{"formula": "hexagonal tungsten carbide", "sg": "P-6m2", "case": "Cr diffusion by exchange with a vacancy, W-substitutional, in a pair with V_W, rich limits at Δμi = 0 or zero vacancy formation energy, whichever is reached first, without other compounds", "xc": "PBEsol on r2SCAN geometries", "remark": "the same calculation in r2SCAN missed its lab check; diffusion in real samples may be far faster", "W-rich activation energy for diffusion via equilibrium vacancies [eV]": 10.62, "C-rich activation energy for diffusion via equilibrium vacancies [eV]": 10.13}
{"formula": "hexagonal tantalum nitride", "sg": "P-62m", "case": "Si diffusion by exchange with a vacancy, Ta-substitutional, in a pair with V_Ta, rich limits at Δμi = 0 or zero vacancy formation energy, whichever is reached first, without other compounds", "xc": "r²SCAN", "remark": "this method missed its lab check; may not be converged with the cell's size; diffusion in real samples may be far faster", "Ta-rich activation energy for diffusion via equilibrium vacancies [eV]": 7.00, "N-rich activation energy for diffusion via equilibrium vacancies [eV]": 4.30}